When BiWO4 in Cmcm, orthorhombic is calculated with r2SCAN+U, the stiffness coefficient c44 is 28.5 GPa, the stiffness coefficient c55 is 81.1 GPa and the stiffness coefficient c66 is 57.8 GPa.

When EuFeOSe in P4/nmm is calculated with r²SCAN, the site-resolved magnetic moment (Eu) is 6.18 μB, the site-resolved magnetic moment (Fe) is -3.17 μB, the site-resolved magnetic moment (O) is -0.10 μB and the site-resolved magnetic moment (Se) is -0.13 μB.

When V2Al5Ge5 in Cmcm, orthorhombic is calculated with r²SCAN, the D(EF) is 0.29 per eV per atom.

When Ni2Cu in Immm, orthorhombic is calculated with r²SCAN, the ε″ (interband, 3 eV) is 9.9 and the ε″ (interband, 5 eV) is 4.1.

When CuHfF6 in Fm-3m, cubic is calculated with r²SCAN, the shortest Hf–F distance is 2.00 Å and the shortest Cu–F distance is 2.01 Å.

When Ni2Sb3As in Pm is calculated with r²SCAN, the average Bader volume of Ni is 13.5 Å³, the average Bader volume of Sb is 23.8 Å³ and the average Bader volume of As is 21.1 Å³.

When perovskite NdTiO3 is calculated with r2SCAN+U, the effective mass of electrons is 2.40 m_0.

When Ca3Mg2Au3 in P6_3/mcm, hexagonal is calculated with r²SCAN, the ρλ figure of merit along the worst transport axis is 18.9 ×10⁻¹⁶ Ω m².

When MgCdP2O7 in C2, monoclinic is calculated with r²SCAN, the mean atomic volume is 11.4 Å³ per atom.

When PbZnVO4(OH) in Pnma, orthorhombic is calculated with r²SCAN, the shortest O–H distance is 0.98 Å, the shortest V–O distance is 1.67 Å, the shortest Zn–O distance is 1.98 Å and the shortest Pb–O distance is 2.43 Å.

We ran r2SCAN+U on Ra2UPuO6 in Fm-3m, cubic and found that its magnetic moment is 0.00 μB/atom.

When Y2HfPt3Si4 in P-4m2, tetragonal is calculated with r²SCAN, the ε″ (interband, 0.5 eV) is 38, the ε″ (interband, 0.75 eV) is 30, the ε″ (interband, 1 eV) is 27, the ε″ (interband, 1.25 eV) is 21, the ε″ (interband, 1.5 eV) is 24 and the ε″ (interband, 2 eV) is 19.

When BaOsF6 in R-3, rhombohedral is calculated with r2SCAN shifted to the HSE06 gap, the refractive index extrapolated to infinite wavelength is 1.65, the optical permittivity ε_opt is 2.72, the index of refraction n for 589 nm light is 1.72, the optical birefringence (λ → ∞) is 0.035, the birefringence Δn at 589 nm is 0.029 and the absorption threshold for vertical transitions at α = 1 μm⁻¹ is 2.30 eV.

When CsRb2CaCl5 in Immm is calculated with r2SCAN+rVV10, the calculated smallest valence-to-conduction band separation at the same k-point is 5.26 eV.

We ran HSE06 on SbNS2F6 in C2/m, monoclinic and found that its calculated bandgap is 3.43 eV.

When Zr4CNS2 in P-3m1, trigonal is calculated with r²SCAN, the average Bader volume of Zr is 12.8 Å³, the average Bader volume of C is 15.0 Å³, the average Bader volume of N is 12.9 Å³ and the average Bader volume of S is 21.4 Å³.